Calculated properties

* H-Si(111) surface, reaction Si3H8(g) + H* → Si2H5* + SiH4(g) (exchange with a surface group; the molecule's Si atom gives one of its own H atoms to the leaving group, and takes the surface's) at a surface Si atom, 1.15 nm² supercell: r2SCAN+rVV10 length of the new Si-Si bond in the product 2.35 Å, length of the new Si-H bond in the product 1.49 Å